ωB97M-V//r2SCAN+rVV10 predicts that the etch step (*O)SiF3 + HF(g) + H2O(g) → *OH + H2O(g) + SiF4(g) (HF breaking the last Si-O back bond, with H2O as the proton's relay; once the site has reacted with 1 HF) on a-SiO2 with 4.1 OH/nm² (at a site where one Si atom starts bonded to F at 1.56, F at 1.57, F at 1.57, O at 1.59 Å, 1.45 nm² cell) (remark: not checked against measurements; one patch of a glass that a learned potential made; one site of one small amorphous model; the surface is metastable, as it has a lower form) has an E_coads of both molecules before reaction (negative if bound) of -1.21 eV, a ΔE_rxn (separated reactants → separated products) of -0.08 eV, an energy of the adsorbed product state with respect to the separated reactants of -0.97 eV and an energy required to desorb both product molecules into the gas phase of 0.89 eV.